With r2SCAN, we obtain for Ru2CuS2Cl [I4/mmm] a shear modulus of 39 GPa and a Young's modulus of 105 GPa.
Calculations on Pt2Ir5Ni2 [P-3m1] with r2SCAN yield a shear modulus of 148 GPa and a Young's modulus of 379 GPa.
With PBEsol, we obtain for Na3LiNb4O12 [R-3] a shear modulus of 36 GPa and a Young's modulus of 93 GPa.
Calculations on CdHgK4Te2 [R-3m] with r²SCAN+rVV10 yield a shear modulus of 12 GPa and a Young's modulus of 29 GPa.
Calculations on Ba4Ni3CrP8O28 [P1] with r²SCAN+U yield a shear modulus of 35 GPa and a Young's modulus of 88 GPa.
Calculations on Sr2SiS4 [P21/m] with r²SCAN+rVV10 yield a shear modulus of 21 GPa and a Young's modulus of 54 GPa.
With r²SCAN+rVV10, we obtain for NbAs [I4_1md] a shear modulus of 99 GPa and a Young's modulus of 250 GPa.
Calculations on PbIr8W [I4/mmm] with r2SCAN yield a shear modulus of 64 GPa and a Young's modulus of 164 GPa.
Calculations on Zn2Y9La2SrS10 [P4/nmm] with r2SCAN yield a shear modulus of 48 GPa and a Young's modulus of 121 GPa.
With r2SCAN, we obtain for NaTlCu12Al16Th2O48 [F23] a shear modulus of 138 GPa and a Young's modulus of 346 GPa.
With r²SCAN+rVV10, we obtain for In2Ga7AlAs10 [P1] a shear modulus of 43 GPa and a Young's modulus of 107 GPa.
Calculations on AlBe3Cu3SiTe8 [P-4] with r²SCAN+rVV10 yield a shear modulus of 33 GPa and a Young's modulus of 85 GPa.
With r²SCAN+rVV10, we obtain for CsRbSn2I6 [Pmc21] a shear modulus of 7 GPa and a Young's modulus of 17 GPa.
Calculations on Co7W [P-6m2] with r2SCAN yield a shear modulus of 98 GPa and a Young's modulus of 257 GPa.
With r²SCAN+rVV10, we obtain for Ta7Se4S9 [R3] a shear modulus of 52 GPa and a Young's modulus of 127 GPa.
With r²SCAN+U, we obtain for Ga2Ni7O10 [Cm] a shear modulus of 98 GPa and a Young's modulus of 253 GPa.